Calculated properties

* O vacancy with added F near the amorphous HfO₂/amorphous In₂O₃ interface, distance from interface 1 into the amorphous In₂O₃: 0.6 Å: HISS (remark: one site in one model; shallow levels aren't counted) only stable charge state within the gap of amorphous In₂O₃ 1 e